Simulation summary

crystal & symmetry & method & compression modulus [GPa] \\
\hline
alpha-Zr$_{2}$O$_{9}$P$_{2}$ & - & r2SCAN meta-GGA & 87 \\
Ir$_{5}$Sc & Cmmm & r2SCAN meta-GGA & 292 \\
AuSr$_{2}$Ge$_{2}$ & C2/m & r2SCAN meta-GGA & 47 \\
Al$_{7}$Pd$_{2}$Y$_{3}$ & R$\bar{3}$m & r2SCAN meta-GGA & 100 \\
Ni$_{2}$YGe$_{3}$ & I4/mmm & r2SCAN meta-GGA & 122 \\
Zn$_{2}$Ni$_{6}$B & Fm$\bar{3}$m & r2SCAN meta-GGA & 197 \\
PtTiS4 & C2/m & r2SCAN+rVV10 & 39 \\
Fe$_{2}$Ba$_{2}$Ge$_{2}$N & C2/m & r2SCAN meta-GGA & 49 \\
AlK$_{3}$Se$_{3}$ & P2$_{1}$/c & r2SCAN+rVV10 & 21 \\
Mn$_{3}$WV$_{4}$ & P4/mmm & r2SCAN meta-GGA & 117 \\
PdRuNb$_{2}$ & P4/mmm & r2SCAN meta-GGA & 211 \\
antiperovskite PdMn$_{3}$N & Pm$\bar{3}$m & r2SCAN meta-GGA & 136 \\
CrAsTe & Pca2$_{1}$ & r2SCAN meta-GGA & 76 \\
Ga$_{4}$V$_{8}$CN$_{3}$ & P$\bar{3}$m1 & r2SCAN meta-GGA & 153 \\
LaCaBa$_{2}$Te$_{4}$ & P2/m & r2SCAN+rVV10 & 41 \\
YIrB & P-6m2 & r2SCAN meta-GGA & 155 \\